the CsVSe3 (110) surface (C2221, #20) (19.4 Å film) was studied in MACE-MPA-0+D3(BJ) (machine-learned potential), where its specific surface energy equals 0.3 J/m^2.
Within PET-OMat-S (machine-learned potential), Hf2ZrCo3 (P4/mmm) is found to have an E_f of -0.4 eV per atom.
Within HISS, the (10-10) surface of Ca3NiAl3Si2 (P-62m) (11.8 Å film) is found to have a mean density of states in a window of roughly ±0.2 eV centred on EF of 0.475 states/eV per atom.
A neutral native Y interstitial (Y_i) in YZnGa5 (P4/mmm, #123) (28-atom cell) was studied in BEEF-vdW, where its mean density of states in a window of roughly ±0.4 eV centred on EF equals 0.346 states/eV per atom.